Formula; Symmetry; System; Method; Remark; Result
TaBaNO2; P4mm; -; LDA; doubtful: it includes the strain energy of another functional's geometry; formation enthalpy -2.73 eV atom⁻¹
YZr3N4; Cmmm; -; r2SCAN; -; formation enthalpy -1.95 eV atom⁻¹
InSc2S; R-3m; -; r2SCAN; -; "a 3.573 Å; unit cell dimension c 22.66 Å; ρ 4.707 g cm⁻³; mean distance to the closest neighbouring atom 2.679 Å"
InPd7; I4/mmm; uniaxial [100] strain of +2%; GFN1-xTB (tight binding); -; "strain energy 1.082 meV per atom; uniaxial stress σ (positive in tension) 0.915 GPa"
Ga3CdCa; I-4m2; -; BEEF-vdW; -; average volume per atom 22.4 A^3/atom
MgCaNa2As2; P-4m2; -; r2SCAN; -; formation enthalpy -0.84 eV atom⁻¹
Zn2PdMg; I4/mmm; -; r²SCAN-L; -; "electronic density of states near the Fermi level (within about 0.2 eV) 0.227 states/eV per atom; mean carrier speed at the Fermi energy 9.983 10⁵ m/s; Drude ħω_p (rms average over x, y and z) 6.633 eV; basal-plane Drude plasma energy ħω_p 7.260 eV; ω_p ∥ c 5.154 eV; orientation-averaged ρλ product 12.20 10⁻¹⁶ Ω m²"
Al5Rh3; P-6m2; -; r2SCAN; -; "ρ 6.340 g cm⁻³; mean distance to the closest neighbouring atom 2.562 Å; a 2.904 Å; unit cell dimension c 15.91 Å; mean bond length between the Rh site and its 12 nearest neighbours 2.718 Å"
Au4RbKCs2Se4; Imm2; uniaxial [100] strain of -2%; r2SCAN; -; "strain energy 1.734 meV per atom; uniaxial stress σ (positive in tension) -0.832 GPa"
SnK2SeTe; P21/m; -; r2SCAN; -; directional harmonic mean hole mass ⟨1/m_h*⟩⁻¹ 0.454 mₑ
Sr4AsBiO; I4mm; -; PBEsol+D3; -; CBM effective mass 0.19 mₑ
Ga2In5P5As2; R3m; +0.75% (0001) biaxial strain; PET-MAD-S 1.6 (machine-learned potential); -; lowest optical-branch frequency at the BZ center (negative for an imaginary mode) 30.30 cm⁻¹
Y2In2Se5S; Cm; -3% uniaxial strain along [001]; r²SCAN+D3(BJ); -; "longest center-to-vertex distance in the Se coordination polyhedron 2.763 Å; average strain perpendicular to the loading direction 1.009 %"
Ga2AgNaTe4; I-4; -0.75% (001) biaxial strain; PBEsol; -; average volume per atom 31.6 A^3/atom
In2Cu2SSe3; C2; -; MS1; -; formation enthalpy -0.42 eV atom⁻¹
Al3Ir2Y; P6/mmm; -; MACE-MPA-0 (machine-learned potential); -; "stiffness matrix element C44 74.68 GPa; Poisson's ratio (Voigt–Reuss–Hill average) 0.274; longitudinal sound velocity v_l (polycrystalline) 5.047 km/s; polycrystalline transverse sound velocity 2.817 km/s; θ_D from the mean sound velocity 360.3 K"